Computed values

With rev-vdW-DF2, we obtain for surface-bound TiBr3 on aluminum-terminated Al3Ti(110) (remark: the program warned about an electronic state) a shortest bond from adsorbate Ti to surface Ti of 2.68 Å, a shortest bond from adsorbate Ti to surface Al of 2.91 Å, a shortest bond from adsorbate Br to surface Al of 2.55 Å and a longest Ti-Br bond length within the adsorbate of 2.60 Å.
With rev-vdW-DF2, we obtain for TiI3/γ-TiAl(110) (Al-terminated) a shortest bond from adsorbate Ti to surface Ti of 2.68 Å, a shortest bond from adsorbate Ti to surface Al of 2.87 Å, a shortest bond from adsorbate I to surface Al of 2.81 Å and a longest Ti-I bond length within the adsorbate of 2.78 Å.